{"compound": "tetragonal BiAlO2S", "space_group": "P4mm, #99", "method": "LAK", "ΔH_f [eV atom⁻¹]": -1.83}